DFT results

[r2SCAN+rVV10] a-SiO2 terminated by OH at an areal density of 4.1 nm⁻², band of the Si-O stretch of O bonded to Hf and Si (mixed with the Si-O stretch of OH bonded to Si; the lower in wavenumber of 2 such; 4 modes per cell) at the reacting site after the step O-H* + (O)2Hf(C5H5)(NMe2)* → (O)3Hf(C5H5)* + HNMe2 (earlier: HfCp(NMe2)3 binds at O-H and loses NMe2 as HNMe2, then the grafted group loses NMe2 as HNMe2 to another O-H), 1.5 nm² surface cell (remark: such values missed their lab check in r2SCAN+rVV10; one small patch, and a learned potential made the glass; the product may have lower forms): harmonic wavenumber of the band's lowest mode = 909 cm-1, harmonic wavenumber of the band's highest mode = 959 cm-1, harmonic wavenumber (as seen by a field normal to the surface) = 954 cm-1, harmonic wavenumber (as seen by a field parallel to the surface) = 944 cm-1
[r2SCAN+rVV10] clean Si(100)-p(2×2) with buckled dimers, band of the Si-Cl stretch of Cl bonded to Si (2 modes per cell) at the reacting site after the step HfCl3* → HfCl2* + Cl* (earlier: HfCl4 dissociates at its bond to Cl), 1.2 nm² surface cell (remark: the product may have lower forms): harmonic wavenumber of the band's lowest mode = 524 cm-1, harmonic wavenumber of the band's highest mode = 532 cm-1
[r2SCAN+rVV10] bare Ru(0001), band of the rock of CH3 bonded to N (mixed with the antisymmetric N-C stretch of CH3 bonded to N; the 2nd highest in wavenumber of 3 such; 6 modes per cell) at the reacting site after the step Ti(NMe2)4 → Ti(NMe2)3* + NMe2*, 1.0 nm² cell (remark: such values missed their lab check in r2SCAN+rVV10; the product may have lower forms): harmonic wavenumber of the band's lowest mode = 1121 cm-1, harmonic wavenumber of the band's highest mode = 1142 cm-1
[r2SCAN+rVV10] hydroxylated m-HfO2(-111) with 2.3 terminal and 2.3 bridging OH groups per nm², band of the antisymmetric deformation of CH3 bonded to C (mixed with the scissor of CH2 bonded to two C; 2 modes per cell) at the reacting site after the step O-H* + Si(nPr)Cl3 → O-Si(nPr)Cl2* + HCl, 1.3 nm² surface cell (remark: such values missed their lab check in r2SCAN+rVV10; the product may have lower forms): harmonic wavenumber of the band's lowest mode = 1488 cm-1, harmonic wavenumber of the band's highest mode = 1495 cm-1
[r2SCAN+rVV10] clean Mo(110), band of the C-H stretch of CH3 bonded to Mo and Si (the lower in wavenumber of 2 such; 2 modes per cell) at the reacting site before the step Cl* + SiMe3* → SiMe3Cl (earlier: SiMe3Cl dissociates at its bond to Cl), 1.1 nm² surface cell (remark: such values missed their lab check in r2SCAN+rVV10): harmonic wavenumber of the band's lowest mode = 2588 cm-1, harmonic wavenumber of the band's highest mode = 2605 cm-1
[r2SCAN+rVV10] β-Si3N4(0001) with NH2 and NH coverages of 6.0 and 6.0 nm⁻², band of the C-H stretch of CH bonded to two C and Ru (the lower in wavenumber of 2 such; 2 modes per cell) at the reacting site after the step Ru(chd)(CO)3 → Ru(chd)(CO)2* + CO (chd = 1,3-cyclohexadiene), 1.5 nm² surface cell (remark: such values missed their lab check in r2SCAN+rVV10; the product may have lower forms): harmonic wavenumber of the band's lowest mode = 3103 cm-1, harmonic wavenumber of the band's highest mode = 3108 cm-1
[r2SCAN+rVV10] θ-TaN(0001), with a full layer of NH in the places of the next N, band of the antisymmetric Ta-N stretch of NH bonded to three Ta (the lower in wavenumber of 2 such; 17 modes per cell), 0.9 nm² cell (remark: such values missed their lab check in r2SCAN+rVV10; an idealized termination; less sure, as it couples to atoms that were held): harmonic wavenumber of the band's lowest mode = 422 cm-1, harmonic wavenumber of the band's highest mode = 466 cm-1
[r2SCAN+rVV10] a-InGaZnO4 terminated by OH at an areal density of 6.9 nm⁻², band of the torsion of CH3 bonded to C (2 modes per cell) at the reacting site before the step O-H* + O-SiH2(NHtBu)* → (O)2SiH2* + tBuNH2 (earlier: SiH2(NHtBu)2 binds at O-H and loses NHtBu as tBuNH2), 1.2 nm² surface cell (remark: such values missed their lab check in r2SCAN+rVV10; one small patch, and a learned potential made the glass): harmonic wavenumber of the band's lowest mode = 304 cm-1, harmonic wavenumber of the band's highest mode = 314 cm-1
[r2SCAN+rVV10] bare Rh(111), band of the bend of CH bonded to two C and Rh (the 5th highest in wavenumber of 6 such; 2 modes per cell) at the reacting site before the step C5H5* + H* → CpH (earlier: CpH dissociates at a bond to H), 1.0 nm² cell (remark: such values missed their lab check in r2SCAN+rVV10): harmonic wavenumber of the band's lowest mode = 897 cm-1, harmonic wavenumber of the band's highest mode = 901 cm-1
[r2SCAN+rVV10] clean Ge(100)-p(2×2) with buckled dimers, band of the antisymmetric C-H stretch of CH2 bonded to C and N (the higher in wavenumber of 2 such; 2 modes per cell) at the reacting site after the step Hf(NEtMe)4 → Hf(NEtMe)3* + NEtMe*, 1.3 nm² surface cell (remark: the product may have lower forms): harmonic wavenumber of the band's lowest mode = 3007 cm-1, harmonic wavenumber of the band's highest mode = 3033 cm-1
[r2SCAN+rVV10] 4H-SiC(0001) surface with each topmost Si atom terminated by one OH group, band of the O-H stretch of weakly hydrogen-bonded OH bonded to Mo and Si (2 modes per cell) at the reacting site after the step O-H* + MoO2Cl2 → O-MoO2Cl* + HCl, 1.0 nm² surface cell (remark: an idealized termination; the product may have lower forms): harmonic wavenumber of the band's lowest mode = 3574 cm-1, harmonic wavenumber of the band's highest mode = 3604 cm-1